Computed values

According to r²SCAN, Sc<sub>3</sub>TaN<sub>4</sub> [Pm-3m, #221] has a weighted surface energy γ̄ (Wulff shape) of 1.48 J/m², a flatness of the equilibrium crystal habit of 1, an elongation of the equilibrium crystal shape of 1 and an E<sub>form</sub> (5 nm NP) of -1.824 eV/atom.
At the r²SCAN level, actinium(III) oxide [P-3m1, #164] shows a weighted surface energy γ̄ (Wulff shape) of 0.74 J/m², an area fraction of the dominant facet family in the Wulff shape of 83 %, a flatness of the equilibrium crystal habit of 1, an elongation of the equilibrium crystal shape of 1, a degree of sphericity of the equilibrium crystal habit of 0.85 and an E<sub>form</sub> (5 nm NP) of -3.481 eV/atom.
According to r²SCAN, BaSr<sub>2</sub>TiO<sub>5</sub> [P4/mmm, #123] has a weighted surface energy γ̄ (Wulff shape) of 0.65 J/m², an area fraction of the dominant facet family in the Wulff shape of 53 %, a flatness of the equilibrium crystal habit of 1.54, an elongation of the equilibrium crystal shape of 1, a degree of sphericity of the equilibrium crystal habit of 0.80 and an E<sub>form</sub> (5 nm NP) of -3.108 eV/atom.
At the r²SCAN level, BaGaSiH [P3m1, #156] (face: (0 0 1)) shows a weighted surface energy γ̄ (Wulff shape) of 0.75 J/m², a flatness of the equilibrium crystal habit of 1 and an E<sub>form</sub> (5 nm NP) of -0.403 eV/atom.
At the r²SCAN level, lanthanum metaborate [C2/c, #15] shows a weighted surface energy γ̄ (Wulff shape) of 0.68 J/m², an area fraction of the dominant facet family in the Wulff shape of 31 %, a flatness of the equilibrium crystal habit of 1.22, an elongation of the equilibrium crystal shape of 1.74, a degree of sphericity of the equilibrium crystal habit of 0.83 and an E<sub>form</sub> (5 nm NP) of -2.914 eV/atom.
According to r²SCAN, NdPS [Pnma, #62] has a weighted surface energy γ̄ (Wulff shape) of 0.69 J/m², an area fraction of the dominant facet family in the Wulff shape of 36 %, a flatness of the equilibrium crystal habit of 1.18, an elongation of the equilibrium crystal shape of 1.51 and an E<sub>form</sub> (5 nm NP) of -1.674 eV/atom.
At the r²SCAN level, ilmenite sodium bismuthate(V) [R-3, #148] shows a weighted surface energy γ̄ (Wulff shape) of 0.60 J/m², an area fraction of the dominant facet family in the Wulff shape of 41 %, a flatness of the equilibrium crystal habit of 2.63, an elongation of the equilibrium crystal shape of 1, a degree of sphericity of the equilibrium crystal habit of 0.81 and an E<sub>form</sub> (5 nm NP) of -1.197 eV/atom.
According to r²SCAN, Si2P2S [P42/mnm] has a weighted surface energy γ̄ (Wulff shape) of 0.55 J/m², an area fraction of the dominant facet family in the Wulff shape of 45 %, a flatness of the equilibrium crystal habit of 1.34, an elongation of the equilibrium crystal shape of 1, a degree of sphericity of the equilibrium crystal habit of 0.91 and an E<sub>form</sub> (5 nm NP) of -0.183 eV/atom.
According to r²SCAN, NbO(PO4) [P4/n] has a weighted surface energy γ̄ (Wulff shape) of 0.75 J/m², an elongation of the equilibrium crystal shape of 1 and an E<sub>form</sub> (5 nm NP) of -2.591 eV/atom.
According to r²SCAN, AcUO<sub>4</sub> [C2/m, #12] has a weighted surface energy γ̄ (Wulff shape) of 0.67 J/m², an area fraction of the dominant facet family in the Wulff shape of 67 %, a flatness of the equilibrium crystal habit of 1.06, an elongation of the equilibrium crystal shape of 1.71, a degree of sphericity of the equilibrium crystal habit of 0.79 and an E<sub>form</sub> (5 nm NP) of -3.612 eV/atom.
At the r²SCAN level, Cs2B9C2N7 [Amm2] shows a weighted surface energy γ̄ (Wulff shape) of 0.53 J/m², an area fraction of the dominant facet family in the Wulff shape of 73 % and a flatness of the equilibrium crystal habit of 6.4.
According to r²SCAN, rubidium metazirconate [Cmcm, #63] has a weighted surface energy γ̄ (Wulff shape) of 0.20 J/m², an area fraction of the dominant facet family in the Wulff shape of 57 %, a flatness of the equilibrium crystal habit of 2.74, an elongation of the equilibrium crystal shape of 1.14, a degree of sphericity of the equilibrium crystal habit of 0.72 and an E<sub>form</sub> (5 nm NP) of -2.508 eV/atom.
At the r²SCAN level, TmAsO4 [I41/amd] shows a weighted surface energy γ̄ (Wulff shape) of 0.92 J/m², an area fraction of the dominant facet family in the Wulff shape of 62 %, a flatness of the equilibrium crystal habit of 1, an elongation of the equilibrium crystal shape of 1.68, a degree of sphericity of the equilibrium crystal habit of 0.85 and an E<sub>form</sub> (5 nm NP) of -2.560 eV/atom.
According to r²SCAN, SrZnOSe [P6<sub>3</sub>mc, #186] has a weighted surface energy γ̄ (Wulff shape) of 0.65 J/m², a flatness of the equilibrium crystal habit of 1 and an E<sub>form</sub> (5 nm NP) of -1.883 eV/atom.
According to r²SCAN, NaTmS<sub>2</sub> [R-3m, #166] (face: (0 0 1)) has a weighted surface energy γ̄ (Wulff shape) of 0.54 J/m², an area fraction of the dominant facet family in the Wulff shape of 84 %, a flatness of the equilibrium crystal habit of 1.13, an elongation of the equilibrium crystal shape of 1, a degree of sphericity of the equilibrium crystal habit of 0.84 and an E<sub>form</sub> (5 nm NP) of -2.051 eV/atom.
At the r²SCAN level, Ti<sub>5</sub>Sn<sub>3</sub>H<sub>8</sub> [P4/mmm, #123] shows a weighted surface energy γ̄ (Wulff shape) of 0.67 J/m², an area fraction of the dominant facet family in the Wulff shape of 54 %, a flatness of the equilibrium crystal habit of 3.18, an elongation of the equilibrium crystal shape of 1, a degree of sphericity of the equilibrium crystal habit of 0.73 and an E<sub>form</sub> (5 nm NP) of -0.348 eV/atom.
At the r²SCAN level, CaZnOSe [P6<sub>3</sub>mc, #186] (face: (1 0 4)) shows a weighted surface energy γ̄ (Wulff shape) of 0.66 J/m² and a flatness of the equilibrium crystal habit of 1.
At the r²SCAN level, LaOS [Cmce, #64] shows a weighted surface energy γ̄ (Wulff shape) of 0.73 J/m², an area fraction of the dominant facet family in the Wulff shape of 63 %, a flatness of the equilibrium crystal habit of 1.36, an elongation of the equilibrium crystal shape of 1, a degree of sphericity of the equilibrium crystal habit of 0.91 and an E<sub>form</sub> (5 nm NP) of -2.782 eV/atom.
At the r²SCAN level, PbFCl-type CaHCl [P4/nmm] (face: (0 0 1)) shows a weighted surface energy γ̄ (Wulff shape) of 0.28 J/m², an area fraction of the dominant facet family in the Wulff shape of 66 %, a flatness of the equilibrium crystal habit of 4.14, an elongation of the equilibrium crystal shape of 1, an E<sub>form</sub> (5 nm NP) of -1.697 eV/atom and a contribution of {001} to the surface area of the equilibrium crystal shape (ECS) of 66 %.
At the r²SCAN level, BaPb<sub>2</sub>Tm<sub>6</sub>S<sub>12</sub> [P-6, #174] shows a weighted surface energy γ̄ (Wulff shape) of 0.58 J/m², an area fraction of the dominant facet family in the Wulff shape of 41 %, a flatness of the equilibrium crystal habit of 1, an elongation of the equilibrium crystal shape of 1.38, a degree of sphericity of the equilibrium crystal habit of 0.93 and an E<sub>form</sub> (5 nm NP) of -1.960 eV/atom.
According to r²SCAN, LiAl<sub>3</sub>Ti<sub>2</sub>O<sub>9</sub> [P-3, #147] has a weighted surface energy γ̄ (Wulff shape) of 0.83 J/m², an area fraction of the dominant facet family in the Wulff shape of 61 %, a flatness of the equilibrium crystal habit of 3.27, an elongation of the equilibrium crystal shape of 1, a degree of sphericity of the equilibrium crystal habit of 0.73 and an E<sub>form</sub> (5 nm NP) of -3.104 eV/atom.
According to r²SCAN, NaAlTi<sub>2</sub>O<sub>6</sub> [R-3, #148] has a weighted surface energy γ̄ (Wulff shape) of 0.77 J/m², an area fraction of the dominant facet family in the Wulff shape of 42 %, a flatness of the equilibrium crystal habit of 1.71, an elongation of the equilibrium crystal shape of 1, a degree of sphericity of the equilibrium crystal habit of 0.87 and an E<sub>form</sub> (5 nm NP) of -3.027 eV/atom.
At the r²SCAN level, CaTm2S4 [Imma] shows a weighted surface energy γ̄ (Wulff shape) of 0.60 J/m², an area fraction of the dominant facet family in the Wulff shape of 68 %, a flatness of the equilibrium crystal habit of 1.05, an elongation of the equilibrium crystal shape of 1.34, a degree of sphericity of the equilibrium crystal habit of 0.85 and an E<sub>form</sub> (5 nm NP) of -2.278 eV/atom.
According to r²SCAN, MnP-type WP [Pnma] has a weighted surface energy γ̄ (Wulff shape) of 1.64 J/m², an area fraction of the dominant facet family in the Wulff shape of 50 %, a flatness of the equilibrium crystal habit of 1.09, an elongation of the equilibrium crystal shape of 1.01, a degree of sphericity of the equilibrium crystal habit of 0.89 and an E<sub>form</sub> (5 nm NP) of -0.193 eV/atom.